First-principles data

[HSE06 ΔSCF on r²SCAN geometries] monoclinic gallium(III) oxide, substitutional N impurity at the O site neighboring a substitutional S impurity at the O site, charge +3, on the O site with 3 Ga at 1.84 to 1.94 Å, atom: S with 1 N at 1.62 Å, 1 O at 1.66 Å and 2 Ga at 2.36 to 2.46 Å, part of the defect (remark: such values missed their lab check, which had only other elements): ΔEB(S 2p) relative to S_O (q = 0) = 5.07 eV